{"compound": "trigonal Ba2CdZnO2S2", "space_group": "P3m1, No. 156", "system": "(11-20) surface, 8.2 Å thick layer", "method": "HSE06", "ionization energy [eV]": 5.1}
{"compound": "rhombohedral Pb4SnS4Te", "space_group": "R3m, No. 160", "system": "(11-20) surface, 8.5 Å thick layer", "method": "WC", "ionization energy [eV]": 4.4}
{"compound": "trigonal LiTl2GaF6", "space_group": "P-3m1, No. 164", "system": "(11-20) surface, 8.8 Å thick layer", "method": "r²SCAN", "ionization energy [eV]": 7.5}
{"compound": "Mn2GeI6", "system": "neutral antisite manganese on the germanium sublattice (MnGe) in a sheet, 36-atom host supercell", "method": "r2SCAN+rVV10", "remark": "not the ground state", "ionization energy [eV]": 6.1}
{"compound": "trigonal Sn2NiF6", "space_group": "P-3, No. 147", "system": "isolated sheet, 2-layer-thick film", "method": "LDA+U", "ionization energy [eV]": 7.0}
{"compound": "In4Al3GaS6Se2", "system": "sheet", "method": "r²SCAN", "remark": "doubtful", "ionization energy [eV]": 6.5}
{"compound": "wurtzite-derived CdGeN2", "system": "(010) surface, 3.4 Å thick layer", "method": "HSE06", "ionization energy [eV]": 6.2}
{"compound": "trigonal MgPbSnSe3", "space_group": "P3m1, No. 156", "system": "(11-20) surface, 4.1 Å thick layer", "method": "HSEsol", "ionization energy [eV]": 5.5}
{"compound": "monoclinic HfSnSe2Te2", "space_group": "C2/m, No. 12", "system": "(010) surface, 7.7 Å thick layer", "method": "PBEsol", "ionization energy [eV]": 5.3}
{"compound": "monoclinic Cs2K2OsO4", "space_group": "C2/m, No. 12", "system": "(010) surface, 9.6 Å thick layer", "method": "AM05", "ionization energy [eV]": 1.7}
{"compound": "Cu2ZrS3", "system": "neutral antisite copper on the sulfur sublattice (CuS) (next to 3 Cu and 1 Zr) in a sheet, 36-atom host supercell", "method": "r2SCAN+D3(BJ)", "remark": "doubtful", "ionization energy [eV]": 4.4}
{"compound": "K2SrZn2S4", "space_group": "C2/m", "system": "(010) surface, 8.0 Å film", "method": "HSE06", "ionization energy [eV]": 4.9}